DFT results

With r2SCAN+rVV10, we obtain for the (10-11) rhombohedral Nd3Pt2 surface in No. 148 a vacuum work function of 3.14 eV. Calculations on the (221) cubic ZrRh3B surface in No. 221 with r²SCAN yield a vacuum work function of 4.42 eV. With r²SCAN, we obtain for the (0001) trigonal Ti6CO2 surface in No. 162 a vacuum work function of 4.03 eV. With r²SCAN, we obtain for the (0001) surface of La5Si3 in P63/mcm a vacuum work function of 2.14 eV. Calculations on the (112) CaBe2Ge2-type LaNi2As2 surface (without spin polarization) with r²SCAN yield a vacuum work function of 3.87 eV. With r²SCAN, we obtain for the (100) orthorhombic ordered Hf0.5Ti1.5Si surface in No. 42 a vacuum work function of 4.36 eV. With r2SCAN+rVV10, we obtain for the (01-18) rhombohedral Ti4C3N surface in No. 166 a vacuum work function of 3.94 eV. Calculations on the (121) surface of YCu2 in Imma with r²SCAN yield a vacuum work function of 3.44 eV. With r²SCAN, we obtain for the (150) orthorhombic CePtSi2 surface in No. 63 a vacuum work function of 3.92 eV. Calculations on the (11-1) monoclinic Zr5N2 surface in No. 15 with r2SCAN+rVV10 yield a vacuum work function of 3.30 eV. With r2SCAN+rVV10, we obtain for the (110) antiperovskite Sc3InN surface a vacuum work function of 2.89 eV. Calculations on the (101) orthorhombic Sc2Pt surface in No. 62 with r²SCAN yield a vacuum work function of 3.50 eV. With r²SCAN, we obtain for the (100) A15 Nb3Pt surface in No. 223 a vacuum work function of 4.11 eV. Calculations on the (221) Cu3Au-type Pd3Pb surface with r²SCAN yield a vacuum work function of 4.40 eV. Calculations on the (101) surface of Ta7NbW4 in Immm with r2SCAN+rVV10 yield a vacuum work function of 4.10 eV. With LDA, we obtain for the (10-10) hexagonal Sc2GaTe surface in No. 194 a vacuum work function of 3.51 eV.